Simulation summary

According to HSE06, CsCl-type RuSi in Pm-3m (-3.6% uniaxial strain along [111], other dimensions held) has a lowest optical phonon at the zone centre (negative if imaginary) of 228.8 cm⁻¹.

At the r²SCAN+D3(BJ) level, ZrPt3S8 in P-3m1 shows a lowest optical phonon at the zone centre (negative if imaginary) of -109.0 cm⁻¹.